Calculated properties

With r²SCAN, we obtain for tetragonal LiCuNp2O2Te2 (space group P-4m2) a formation energy per atom of -2.06 eV per atom.